Computed values

At the ωB97M-V//ωB97X-D3(BJ) level, gaseous ReI3 (name: rhenium triiodide) shows a Re 5d component of the MO hosting the attached electron after geometry relaxation of the anion of 49 %, an I 5p component of the MO hosting the attached electron after geometry relaxation of the anion of 47 % and an rms radius of the anion orbital holding the extra electron after geometry relaxation of 2.3 Å.
At the ωB97M-V//ωB97X-D3(BJ) level, gaseous ReOF4 (name: tetrafluorooxorhenium) shows a Re 5d component of the MO hosting the attached electron after geometry relaxation of the anion of 75 %, a F 2p component of the MO hosting the attached electron after geometry relaxation of the anion of 22 % and an rms radius of the anion orbital holding the extra electron after geometry relaxation of 1.3 Å.